Simulation summary

At the r²SCAN level, vacancy-mediated Sb diffusion in niobium disilicide (space group #180) (Si-site substitutional–vacancy pair, vacancy also on the Si site) shows a Bader charge of Sb (in the lowest state) of -0.40 e, a magnetic moment of Sb (in the lowest state) of 0 μB, a relaxation volume (in the lowest state) of 7.1 Å³, a shortest Sb-Nb distance (in the lowest state) of 2.65 Å and a shortest Sb-Si distance (in the lowest state) of 2.71 Å. According to RPBE//rev-vdW-DF2, the reaction ScI3* → ScI2* + I* on Al/Sc-terminated Al3Sc(111) precovered with 16.4 Al per nm² (1.16 nm² cell) (remark: the surface itself rearranges; the barrier may be too high, as the path starts above the reactants' lowest state; the saddle has no imaginary mode on a rigid slab; the saddle is mainly another motion than the bond's breaking) has an activation barrier from the adsorbed reactant of 0.72 eV.